* Pd2Ga (Pnma), (010) surface, 6.2 Å film: PBE D(E) averaged from about 0.2 eV below to about 0.2 eV above EF 0.443 states/eV per atom
* ruthenium, thin film exposing the (001) face, ≈10 Å thick, Ru → Mo substitution at the outermost Ru sites: PBEsol D(E) averaged from about 0.2 eV below to about 0.2 eV above EF 1.210 states/eV per atom
* TiAlN2 (P3m1): PBEsol D(E) averaged from about 0.2 eV below to about 0.2 eV above EF 0.572 states/eV per atom, average Fermi velocity 1.881 10⁵ m/s, Hill shear modulus 88.42 GPa, isotropic Young's modulus in the Voigt–Reuss–Hill (VRH) scheme 231.2 GPa, elastic stiffness constant C11 338.2 GPa, elastic stiffness constant C12 140.3 GPa [experiment: Ti0.5Al0.5N (alloy): Young's modulus 450 GPa (film, sputtered coating, approximate value, residual stress -1.5 GPa)]
* (010)-oriented Ti2NbN3 surface (Immm), 8.6 Å slab: LDA D(E) averaged from about 0.2 eV below to about 0.2 eV above EF 0.527 states/eV per atom
* (100)-oriented D023 zirconium trialuminide surface (I4/mmm), 4.0 Å slab: PBEsol D(E) averaged from about 0.2 eV below to about 0.2 eV above EF 0.666 states/eV per atom
* WMoSi4 (Cmmm), (010) surface, 3.9 Å film: PBEsol D(E) averaged from about 0.2 eV below to about 0.2 eV above EF 1.110 states/eV per atom
* (0001)-oriented In3Sr surface (P63/mmc), 5.0 Å slab: WC (remark: doubtful) D(E) averaged from about 0.2 eV below to about 0.2 eV above EF 0.648 states/eV per atom
* (110)-oriented YHg surface (Pm-3m), 15.6 Å slab: PBEsol D(E) averaged from about 0.2 eV below to about 0.2 eV above EF 1.165 states/eV per atom